Computed values

At the DFT (PBEsol) level, WAs2 in C2/m shows a G of 95 GPa and an E-modulus of 239 GPa.

At the DFT (r2SCAN) level, rhombohedral LiO2Zr2 in R-3m shows a magnetic moment per atom of 0.00 Bohr magnetons per atom.